Compound & Space group & Case & Method & Result \\
\hline
BaScP & P4/nmm & neutral Sc vacancy, 24 atoms per supercell & LDA & density of states within about 0.4 eV of the Fermi level 1.066 states/eV per atom \\
Mg2Pd5Al & Pbam & - & PBEsol & density of states within about 0.4 eV of the Fermi level 0.246 states/eV per atom \\
K2PdTe2(100) slab & Immm & 8.0-Å-thick slab & HSE06 & work function 3.21 eV \\
Al2GaB3N6(10-10) slab & P31m & 12.8-Å-thick slab & r2SCAN & electron affinity 2.18 eV \\